{"compound": "hydroxylated monoclinic HfO2(-111), with 2.3 terminal OH and 2.3 bridging OH per nm²", "system": "N atom (in C9H17HfN2; bonded to 2 C and Hf, and to Hf of the surface; one of 2 alike) of the adsorbed product of the step O-H* + HfCp(NMe2)3 → O-Hf(C5H5)(NMe2)2* + HNMe2, coverage 0.76 per nm²", "method": "HSE06 ΔSCF on r2SCAN+rVV10 geometries", "remark": "not checked against measurements; the product may have lower forms", "N 1s core-level shift (CLS) vs. N bonded to 2 C and Hf in gas-phase CpHf(NMe2)3, averaged over 3 such atoms [eV]": 0.29}